{"compound": "In₅Sb₂PS₃", "space_group": "Pmm2, no. 25", "method": "TM", "remark": "doubtful: it includes the strain energy of another functional's geometry", "energy of mixing from In5Sb3S3 and In5P3S3 in the Pmm2 structure [meV/atom]": 16.88}